Simulation summary

1. zinc-blende InP, N substitutional on P next to an O substitutional on P, charge 0, spin 1/2, about Cs symmetry, nucleus: P with 4 In at 2.56 Å, 6.55 Å from the atom with the most spin, mean of 2 alike: PBEsol on HSE06 geometries (remark: the isotropic part lacks core polarization; in a test radical the isotropic part was over 25% off the all-electron value) A_iso(³¹P) 38.0 MHz, b(³¹P) (A∥ = a + 2b) 3.70 MHz
2. zinc-blende GaP in #216, O substitutional on P next to a Ga monovacancy, charge 0, spin 1, about C3v symmetry, nucleus: P with 4 Ga at 2.36 to 2.39 Å, 3.93 Å from the atom with the most spin, mean of 6 alike: DD-PBE0 on HSE06 geometries (remark: the isotropic part lacks core polarization) A_iso(³¹P) 12.1 MHz, b(³¹P) (A∥ = a + 2b) 8.22 MHz